crystal & symmetry & case & measured & functional & remark & magnetization M [μB per atom] \\
\hline
CuCdZn2O4 & Pm & - & - & PBEsol & - & 0.13 \\
K2NiF4-type Sr2MnO4 & - & - & - & PBE & - & 0.43 \\
Mn2CuAl & Pmmm & [010]–[100] shear strain: +2.25% & - & PBEsol & - & 1.36 \\
PbV5Ge6 & P3m1 & - & - & PBEsol & doubtful: the cell's symmetry or starting geometry may have kept it from a lower structure & 0.29 \\
MnZnOS & P3m1 & -1.5% uniaxial strain along [0001] & - & PBE+U & - & 1.25 \\
Mn2SbO5 & P-1 & - & - & PBE+U & - & 0.88 \\
Sr3HfMn2O9 & P4/mmm & lattice fixed to that of Sr3HfTi2O9 & - & PBE & - & 0.42 \\
Ir2Co3Ni & C2/m & +2.4% uniaxial strain along [001] & - & PBEsol & - & 0.94 \\
Ni20B6Sn3 & Fm-3m & uniaxial ε_[111] = +3%, ε_⊥ = 0 & - & PBEsol & doubtful & 0.00 \\
CoFe2V2O8 & Cmce & - & - & r2SCAN & - & 0.85 \\
NaLi2NiF6 & P21/c & - & - & PBE+U & - & 0.30 \\
Co4Al3C2 & P4/mmm & - & - & PBE & - & 0.11 \\
Fe3MnPt3Ni5 & Pmmm & - & - & LDA & - & 1.37 \\
L10 PdNi & - & - & - & LDA & - & 0.51 \\
Na2MgVF7 & Imma & - & - & r2SCAN & - & 0.18 \\
LiSbCr2O6 & Cmm2 & - & - & r2SCAN & - & 0.40 \\
Ti3CrCN3 & Cm & - & - & r2SCAN & - & 0.21 \\
CaLaNi2O6 & Fm-3m & - & - & PBE+U & - & 0.10 \\
chromium(III) oxychloride & - & isolated sheet & - & optB86b-vdW & - & 1.00 \\
VNbAs2Cl2 & P2/m & - & - & PBEsol & - & 0.00 \\
CdMnSe2 & Pm & - & - & LDA & - & 0.00 \\
MgCoO2 & R-3m & - & - & LAK & - & 0.75 \\
NdOI & P4/nmm & - & - & r2SCAN & - & 1.00 \\
Fe9PtPd2 & P4/mmm & +0.5% biaxial strain parallel to (001) & - & PBEsol & - & 2.09 \\
Mn3AlC & Pm-3m & at a pressure of 10 GPa & Mn3AlC (cubic perovskite, Pm-3m) at ambient pressure: saturation moment per atom 0.75 μB & PBEsol & - & 0.73 \\
W3VS7Se & P3m1 & - & - & LDA & - & 0.03 \\
Fe2InO4 & R-3m & in the ferromagnetic phase & - & PBEsol & - & 1.29 \\
RuCo2Cu & Cm & +3% biaxial strain parallel to (100) & - & r2SCAN & - & 1.25 \\
half-Heusler MnPdSb & F-43m & - & saturation moment per atom 1.32 μB (C1b) & PBE & - & 1.38 \\
ε-cobalt & P4_132 & - & Co (P63/mmc): saturation moment per atom 1.716 μB & r2SCAN & - & 1.78 \\
cobalt(III) phosphate & P3_121 & - & - & r2SCAN & - & 0.67 \\
V2GeO5 & Cmc2_1 & - & - & PBE+U & - & 0.00 \\